Calculated properties

PBEsol+DMFT at 600 K, paramagnetic predicts that Na3Co2SbO6 in C2/m has a largest instantaneous local moment along one axis by DMFT of 2.91 μB, a paramagnet's largest lasting local moment along one axis by DMFT of 2.9 μB and a gap of the paramagnet by DMFT of 2.5 eV.
PBEsol+DMFT at 600 K, paramagnetic gives orthorhombic thallium manganese chloride in Pnma a largest instantaneous local moment along one axis by DMFT of 4.88 μB, a paramagnet's largest lasting local moment along one axis by DMFT of 4.9 μB and a gap of the paramagnet by DMFT of 3.4 eV.
PBEsol+DMFT at 600 K, paramagnetic predicts that tetragonal Rb₂MnBr₄ in I4/mmm has a largest instantaneous local moment along one axis by DMFT of 4.86 μB, a paramagnet's largest lasting local moment along one axis by DMFT of 4.8 μB and a gap of the paramagnet by DMFT of 3.6 eV.
PBEsol+DMFT at 600 K, paramagnetic predicts that 1T-iron(II) iodide has a largest instantaneous local moment along one axis by DMFT of 3.88 μB, a paramagnet's largest lasting local moment along one axis by DMFT of 3.9 μB and a gap of the paramagnet by DMFT of 2.5 eV.
PBEsol+DMFT at 600 K, paramagnetic gives trigonal Mg₂MnO₃ in P-3m1 a largest instantaneous local moment along one axis by DMFT of 4.85 μB, a paramagnet's largest lasting local moment along one axis by DMFT of 4.8 μB and a gap of the paramagnet by DMFT of 3.9 eV.
PBEsol+DMFT at 600 K, paramagnetic predicts that orthorhombic La₂MnAlO₆ in Pmc2₁ has a largest instantaneous local moment along one axis by DMFT of 3.98 μB, a paramagnet's largest lasting local moment along one axis by DMFT of 3.9 μB and a gap of the paramagnet by DMFT of 0.0 eV.
PBEsol+DMFT at 600 K, paramagnetic gives orthorhombic PbMnO(BO₃) in Pnma a largest instantaneous local moment along one axis by DMFT of 3.98 μB, a paramagnet's largest lasting local moment along one axis by DMFT of 3.9 μB and a gap of the paramagnet by DMFT of 2.1 eV.
PBEsol+DMFT at 600 K, paramagnetic gives monoclinic Li₂CoSnO₄ in P2/m a largest instantaneous local moment along one axis by DMFT of 2.90 μB, a paramagnet's largest lasting local moment along one axis by DMFT of 2.9 μB and a gap of the paramagnet by DMFT of 2.7 eV.
PBEsol+DMFT at 600 K, paramagnetic predicts that tetragonal FeTiTaO₆ in P4₂nm has a largest instantaneous local moment along one axis by DMFT of 4.71 μB, a paramagnet's largest lasting local moment along one axis by DMFT of 4.7 μB and a gap of the paramagnet by DMFT of 2.3 eV.
PBEsol+DMFT at 600 K, paramagnetic predicts that monoclinic ZnCoGe₂O₆ in C2/c has a largest instantaneous local moment along one axis by DMFT of 2.90 μB, a paramagnet's largest lasting local moment along one axis by DMFT of 2.9 μB and a gap of the paramagnet by DMFT of 2.1 eV.
PBEsol+DMFT at 600 K, paramagnetic predicts that monoclinic Mn₂RuBr₇ in C2/m has a largest instantaneous local moment along one axis by DMFT of 4.87 μB and a paramagnet's largest lasting local moment along one axis by DMFT of 4.9 μB.
PBEsol+DMFT at 600 K, paramagnetic gives orthorhombic yttrium chromite a largest instantaneous local moment along one axis by DMFT of 3.03 μB, a paramagnet's largest lasting local moment along one axis by DMFT of 2.9 μB and a gap of the paramagnet by DMFT of 2.6 eV.